PBEsol on HSE06 geometries run on HfO2 (Pca21), C on O's site next to F on O's site, charge +2, spin 1/2, on the O site with 3 Hf at a mean 2.10 Å and the O site with 3 Hf at a mean 2.10 Å, about C1 symmetry, nucleus: Hf with 6 O at 2.09 to 2.30 Å and 1 C at 2.23 Å, 2.23 Å from the atom with the most spin (remark: the electron may be partly the host's own; the isotropic part lacks core polarization) finished: isotropic component of the ¹⁷⁷Hf hyperfine tensor = 34.4 MHz, ¹⁷⁷Hf anisotropic hyperfine parameter b (A∥ = a + 2b) = 7.90 MHz
PBEsol on HSE06 geometries run on ordered Hf0.5Zr0.5O2 (Pc), V(O)–W(Hf) pair, polar orthorhombic phase, Hf and Zr in alternate (001) planes, charge 0, spin 1, on the O site with 2 Hf and 2 Zr at a mean 2.19 Å, about C1 symmetry, nucleus: Hf with 6 O at 2.01 to 2.22 Å, 3.52 Å from the atom with the most spin (remark: hardly checked against measurements for such a metal; the isotropic part lacks core polarization) finished: isotropic component of the ¹⁷⁷Hf hyperfine tensor = -6.09 MHz, ¹⁷⁷Hf anisotropic hyperfine parameter b (A∥ = a + 2b) = -0.33 MHz